[HSE06@PBE] GeSb2Se2Te2, neutral tellurium-site vacancy (VTe) (3-fold site) in a sheet, 28-atom cell (remark: doubtful): ionization potential = 4.87 eV
[PBE] CaCN2 in R-3m, neutral N-on-C antisite, 32-atom cell, from the pure elements: defect formation energy = 3.63 eV
[PBE] calcite-type cobalt carbonate, substitutional indium impurity at the cobalt site (InCo), 1 in 8 (remark: not the ground state): net spin moment of the cell = 20 μB, largest spin moment on one atom = 2.453 μB
[MS2] Ti5Ge3 in P63/mcm, No. 193, neutral titanium-site vacancy (VTi) (8-fold site), 32-atom cell: density of states within about 0.4 eV of the Fermi level = 0.701 states/eV per atom
[PBE] Au3NbSe3S in R3m, No. 160, substitutional tungsten impurity at the niobium site (WNb), 1 in 4: computed widest gap near the Fermi level = 0.383 eV, computed gap between filled and empty levels = 0.000 eV
[PBEsol] InLiO in P4/mmm, No. 123, (110) facet, 10.7 Å film: density of states within about 0.2 eV of the Fermi level = 0.184 states/eV per atom
[PW91] LiAg, (110) film, about 11 Å thick, with Zn for the outermost Li: density of states within about 0.2 eV of the Fermi level = 0.354 states/eV per atom
[optB86b-vdW] diamond cubic Si in Fd-3m, (001) surface, 13.7 Å film, hydrogen-capped: electron affinity = 4.01 eV
[PBE] RhCo2 in P-3m1, No. 164: lowest optical phonon at the zone centre (negative if imaginary) = 103.7 cm⁻¹
[PBE+D3(BJ)] wurtzite cadmium telluride in P63mc, No. 186, (11-20) facet, 13.8 Å film (remark: doubtful: it includes the strain energy of another functional's geometry): surface energy = 0.35 J/m²
[PBE] Zn5S4Se in Cm, Ga substituting for Zn (site 3 of 5), 1 in 15: lattice constant a = 6.768 Å, lattice constant b = 3.905 Å, lattice constant c = 16.18 Å, mean distance from the doped site to its 4 nearest neighbours = 2.526 Å, change in volume per atom = 1.709 %
[PBE] CoAg in P-6m2, No. 187, (11-20) facet, 5.3 Å film: net moment = 0.87 μB per atom